First-principles data

Formula, Space group, System, Functional, Remark, Result
adsorbed Ti atom on free-standing monolayer 2H-WSe2 under 2% biaxial compressive strain, -, -, DFT-HSE06, -, stable defect charge q (EF = midgap) 1 e; maximum stable charge state 1 e; lowest stable charge state 0.00 e
"Al at the Sn site of monolayer SnS in its puckered, phosphorene-type phase (free-standing)", -, -, r2SCAN+rVV10, -, stable defect charge q (EF = midgap) 1 e
YAG (Al5O12Y3), "Ia-3d, no. 230", "interstitial Cl (Cl_i), Δμi = 0 for all elements, relative to the elemental phases", DFT-HSE06, a lower state may be missing; the guest may have taken a host atom's site; not checked against measurements, q minimizing the formation energy E_f(q) at EF = Eg/2 above the VBM 0.00 e; formation energy E_f of the defect with charge +1 for a Fermi level at the top of the valence band 2.69 eV; formation energy E_f of the defect with charge 0 for a Fermi level at the top of the valence band 5.36 eV
substitutional Ag on the Mo site in freestanding 2H-MoSe2 monolayer, -, -, DFT-HSE06, -, stable defect charge q (EF = midgap) 0.00 e; maximum stable charge state 1 e; lowest stable charge state -1 e
single F-for-S substitution in a freestanding 2H-WS2 monolayer strained in plane to εxx = εyy = +4%, -, -, DFT-HSE06, -, stable defect charge q (EF = midgap) 0.00 e; maximum stable charge state 1 e; lowest stable charge state 0.00 e
OH on S's site in free-standing monolayer MoSSe (Janus 2H), -, -, r2SCAN+rVV10, -, stable defect charge q (EF = midgap) 1 e
free-standing 1T-PtSe2 monolayer with Zr at the Pt site, -, -, r2SCAN+rVV10, -, stable defect charge q (EF = midgap) 0.00 e
paired Hf_Mo and O_S substitutionals at adjacent sites in free-standing monolayer 2H-MoS2, -, -, r2SCAN+rVV10, -, stable defect charge q (EF = midgap) -1 e